Simulation summary

Ir2TiZrLa2 (Ibam); DFT-r2SCAN; elastic tensor component C11 143 GPa; elastic tensor component C12 78.6 GPa; elastic tensor component C13 76.1 GPa; elastic tensor component C22 121 GPa; elastic tensor component C23 76.8 GPa; elastic tensor component C33 141 GPa
Bi2PtO4 (P4/ncc); DFT-r2SCAN; bare conduction-electron plasma energy Ep 1.61 eV; lowest of the three principal unscreened plasma energies 1.05 eV; solar absorptance of an opaque sample 78 %; luminous transmittance T_lum for a 10 nm thin film 76 %; width of the energy range where the principal components of Re ε differ in sign 0.13 eV; average imaginary part of the interband relative permittivity (800–2500 nm) 2.3
Zn2AuCa3 (P4/mmm); DFT-r2SCAN; shear modulus 21.5 GPa; Young's modulus (Y) 55.2 GPa; negative ratio of transverse to axial strain 0.28; theoretical density 5.16 g/cm³; bulk modulus 42.1 GPa; universal elastic anisotropy index 0.45
K6FeF12 (R-3); r²SCAN+U; separation of the valence-band edges of the two spin channels 0.83 eV
LaGdV2O8 (I-4m2); DFT-HSE06; calculated direct band gap 4.51 eV
SrBaK2I6 (R3); r²SCAN+rVV10; modulus of the strontium nuclear quadrupole coupling e²Qq/h 2.71 MHz; Sr NQR frequency ν_NQR (highest line) 0.451 MHz
InI2Br (P1); r²SCAN+rVV10; number of electrons in occupied 5s states per In atom 1.0; mean energy of the filled indium 5s states measured from the valence band edge -5.62 eV; number of electrons in occupied 5p states per In atom 1.6; number of electrons in occupied 5p states per I atom 5.2; mean energy of the filled iodine 5p states measured from the valence band edge -1.42 eV; number of electrons in occupied 4p states per Br atom 5.3
BeHgTe2 (Cm); r²SCAN+rVV10; calculated hydrostatic deformation potential of the lowest direct gap (dE/d ln V) -2.88 eV; bulk modulus 50.7 GPa